First-principles data

monoclinic HfO2 (P21/c), Ta-Ca pair (Ta_Hf–Ca_Hf), in its lowest form at each charge
functional: HSE06
remark: the pair may not be bound; the supercell may bias an open shell's anisotropy; not checked against measurements
transition level above the valence band top at a hydrostatic volume change of +1.5% (-2/-3): 5.575 eV
transition level above the valence band top at -2% biaxial strain in the (001) plane (-2/-3): 5.789 eV
transition level above the valence band top at +2% biaxial strain in the (001) plane (-2/-3): 5.500 eV
transition level above the valence band top at -1% strain under uniaxial stress along [100] (-2/-3): 5.701 eV
transition level above the valence band top at +1% strain under uniaxial stress along [100] (-2/-3): 5.591 eV